First-principles data

| compound | symmetry | system | functional | remark | result |
|---|---|---|---|---|---|
| IrCsS2 | P6_3/mmc | - | DFT-PBEsol | - | electron effective mass 0.38 m_e |
| Hf2BiAs | R-3m | - | PET-MAD-S 1.6 (machine-learned potential) | - | lowest optical phonon at the zone centre (negative if imaginary) 93.44 cm⁻¹ |
| GaAl3B2N6 | P3m1 | at 10 GPa | DFT (LDA) | - | calculated band gap 3.77 eV |
| Ir2In5 | C2/c | - | PET-OMat-S (machine-learned potential) | - | bulk modulus 89 GPa |
| Nb4Mn3Fe | Pmmm | - | DFT-PBEsol | - | longest distance from Mn to its first shell of neighbours 2.626 Å |
| Cu2Pt3 | R-3m | - | PET-OMAD-S (machine-learned potential) | - | elastic constant C44 39.59 GPa; Poisson's ratio (Hill average) 0.359; longitudinal speed of sound in a polycrystal 4.248 km/s; transverse speed of sound in a polycrystal 1.992 km/s; elastic Debye temperature 278.6 K |
| MnWVGe | F-43m | - | MACE-MPA-0 (machine-learned potential) | not the ground state | formation energy 0.06 eV/atom |
| PdCo6Ge4 | P3m1 | - | SevenNet-0 (machine-learned potential) | - | shear modulus (Hill average) 19.46 GPa; Young's modulus (Hill average) 55.39 GPa; elastic constant C11 178.8 GPa; elastic constant C12 155.6 GPa; elastic constant C13 95.04 GPa; elastic constant C33 116.4 GPa |
| SrCaNI | R-3m | - | DFT (LDA) | - | volume 23.0 Å³/atom |
| LiGeBiSe3 | P3m1 | - | DFT (LDA) | - | calculated band gap 0.66 eV |
| C5H10N2O7P2 | P-1 | under 6 GPa pressure | r2SCAN+D4 | - | electron effective mass 3.52 m_e |
| γ-TeO2 | P212121 | +4.5% shear strain between [010] and [100] | DFT-r2SCAN | doubtful: two programs disagree under PBEsol | hole mass (harmonic mean over directions) 3.500 m_e |
| Ag5Al7 | Amm2 | - | DFT-HSE06 | - | volume 16.8 Å³/atom |
| NbZrC2 | P4/mmm | constrained to the TiNbC2 lattice | LDA+SOC | - | density of states within about 0.2 eV of the Fermi level 0.289 states/eV per atom; mean Fermi velocity 7.010 10⁵ m/s |
| Al6Te2Se3S | P3m1 | biaxial ε∥ = +1%, (0001) plane | HSEsol | - | calculated band gap 1.71 eV |
| VNi2 | I4/mmm | - | MS-PBEl | - | density of states within about 0.2 eV of the Fermi level 0.580 states/eV per atom; mean Fermi velocity 2.918 10⁵ m/s |